DFT results

| Crystal | Symmetry | Theory | Result |
|---|---|---|---|
| CaCoF₄ | I4/mcm | r²SCAN+U | conduction-band effective mass parallel to the ab plane 2.6 m_e; c-axis electron effective mass 4.1 m_e |
| YTeCl | Pmmn | r²SCAN+rVV10 | m*_DOS,h 0.97 m_e; effective density of states at the valence band edge at room temperature 2.4e+19 per cm³; VB1–VB2 splitting 0.66 eV |
| Cu₄Mg₂ScTi | P4/mmm | DFT (r2SCAN) | mean Sc Bader volume 11.6 Å³; mean Mg Bader volume 5.7 Å³; mean Ti Bader volume 11.3 Å³; mean Cu Bader volume 21.8 Å³ |
| Ag₂AuBr₆Li | P1 | r²SCAN+rVV10 | average partial charge on lithium by Bader partitioning 0.90 e; average partial charge on silver by Bader partitioning 0.55 e; average partial charge on gold by Bader partitioning 0.54 e; average partial charge on bromine by Bader partitioning -0.42 e |
| B₁₂CaY | Fm-3m | DFT (r2SCAN) | interband ε2 at 3 eV 5.0; interband ε2 at 5 eV 8.6 |
| Ba₅Mg | Cmmm | DFT (r2SCAN) | shortest Ba–Mg bond length 3.89 Å; nearest-neighbour Ba–Ba distance 4.18 Å |
| HfNb2Re3 | P4/mmm | DFT (r2SCAN) | density of states at the Fermi energy including spin-orbit interaction 0.59 per eV per atom |
| Ba₃Cu₂Si₄ | C2/m | DFT (r2SCAN) | bulk modulus B 56 GPa |